Calculated properties

Task: estimate the r2SCAN result for HfZr4BN4 [#8].
Answer: D(E) averaged from about 0.4 eV below to about 0.4 eV above EF 0.261 states/eV per atom and mixing energy relative to Hf5BN4 and Zr5BN4 in the I4/m structure 0.564 meV per atom

Q: What does PET-OMat-S (machine-learned potential) give for Sr3Au4Cu2 [#12]?
A: The bulk elastic modulus is 49 GPa.

Task: estimate the r2SCAN result for CsAgRuBr6 [#149].
Answer: net magnetization 0.22 μB/atom

Q: What does HSEsol give for ScIr6Si4 [#187]?
A: The D(E) averaged from about 0.4 eV below to about 0.4 eV above EF is 0.216 states/eV per atom.

Q: What does r2SCAN give for Al_{Mo} (next to 4 Se and 2 Te) in a sheet of Mo2VSe5Te (1/6 substitution) (remark: doubtful: the moment doesn't fit the electron count, so bands are partly filled on this k-mesh)?
A: The cell spin magnetic moment is 1.231 μ_B and the largest on-site spin moment is 0.933 μ_B.

Q: What does HSE06 give for a Sr2CaP4(010) slab [#43] (film 8.6 angstroms in thickness)?
A: The calculated band gap Eg is 1.70 eV.

Q: What does r2SCAN-L give for the (100) surface of CoNiInSb [P21] (14.6 Å film)?
A: The work function is 4.37 eV.

Q: What does PBEsol give for CuGa4 [P3121]?
A: The formation enthalpy is -0.04 eV per atom.

Q: What does r2SCAN-L give for TaNiGe [#189]?
A: The D(E) averaged from about 0.4 eV below to about 0.4 eV above EF is 0.676 states/eV per atom.

Q: What does HSE12 give for an IrZnIn2(11-20) slab [#194] (film 11.1 angstroms in thickness)?
A: The D(E) averaged from about 0.2 eV below to about 0.2 eV above EF is 0.273 states/eV per atom.

Task: estimate the HSE06 result for chalcopyrite CdGeP2 [#122].
Answer: formation enthalpy -0.15 eV per atom
As measured, it has a formation enthalpy of -0.252 eV/atom.

Q: What does r2SCAN give for Ga_{Al} in Sr3Al2Sn4 [#12] (1/6 substitution)?
A: The D(E) averaged from about 0.4 eV below to about 0.4 eV above EF is 0.176 states/eV per atom.

Q: What does WC give for Cl_{F} (next to 6 K) in FrK2F3 [#164] (16.7% Cl doping)?
A: The calculated largest Eg near the Fermi energy is 4.195 eV and the calculated gap between the highest occupied and lowest unoccupied levels is 4.195 eV.

Task: estimate the HSEsol result for a Nb8Fe(001) slab [#69] (film 6.8 angstroms in thickness).
Answer: work function 4.78 eV

Task: estimate the PET-OMat-S (machine-learned potential) result for a neutral Ga-on-Ni antisite (site 2 of 5) in CrNi14Ga [P4/mmm] (32-atom cell, from the pure elements).
Answer: defect formation enthalpy ΔHf -1.15 eV

Task: estimate the r2SCAN result for Bi_{Ta} in TaWSSe3 [#187] (1/6 substitution).
Answer: D(E) averaged from about 0.4 eV below to about 0.4 eV above EF 0.315 states/eV per atom

Task: estimate the HISS+SOC result for the (100) surface of LaAgO [P4/nmm] (8.0 Å film).
Answer: electron affinity (EA) 2.40 eV

Q: What does rVV10 give for Sn_{Ta}^{×} (site 2 of 2) in Ta3Sn [#123] (32-atom host supercell, Ta-rich regime) (remark: doubtful: it includes the strain energy of another functional's geometry)?
A: The defect formation enthalpy ΔHf is 0.68 eV.

Q: What does PBEsol give for v_{Cu}^{×} (site 2 of 2) in Cu3SbSe4 [#31] (32 atoms/cell)?
A: The D(E) averaged from about 0.4 eV below to about 0.4 eV above EF is 0.397 states/eV per atom.

Task: estimate the HSE06 result for a neutral P interstitial in In2AlP3 [C222] (24-atom cell).
Answer: calculated largest Eg near the Fermi energy 0.553 eV and calculated gap between the highest occupied and lowest unoccupied levels 0.000 eV

Task: estimate the PET-OMat-S+D3(BJ) (machine-learned potential) result for v_{Sc}^{×} in ScAl5N6 [#115] (supercell size: 48 atoms, reference: pure elements).
Answer: defect formation enthalpy ΔHf 8.93 eV

Q: What does MS0 give for the (001) surface of Mo [Pm-3n] (10.6 Å film)?
A: The D(E) averaged from about 0.2 eV below to about 0.2 eV above EF is 0.835 states/eV per atom.

Task: estimate the HSE06 result for the (010) surface of Zr3TiO8 [Cmmm] (10.2 Å film).
Answer: avg. NN distance rNN 1.981 Å, geometric slab thickness excluding atomic radii 9.260 Å and shortest interatomic distance d_min 1.784 Å

Q: What does r2SCAN give for Sn substituting for In in Hf5NbIn2 [C2/m] (1 in 8)?
A: The a-axis lattice constant is 6.189 Å, the unit-cell edge length b is 6.188 Å, the lattice constant c is 9.551 Å, the average of the 12 shortest interatomic distances from the doping site is 3.172 Å and the relative change in volume per atom is 0.085 %.